Computed values

CdAl4As4Te (space group R3m) by HSE => average electron effective mass 0.33 m_0